First-principles data

1. additional F atom in a-TaC, in one cell, at the highest saddle of the easiest endless path, with nearby atoms Ta 2.13, Ta 2.16, C 2.27, Ta 2.27, C 2.32, Ta 2.34, Ta 2.67 Å away, without zero-point energy: DFT-r2SCAN (remark: not checked against measurements; a site's energy may be too low, if the glass itself settled; a most stable site has a host atom moved to another place, and a lower one may have been missed; for H in metallic glasses such barriers are mostly above the measured ones; a learned potential made the glass) energy barrier to diffusion E_diff 2.88 eV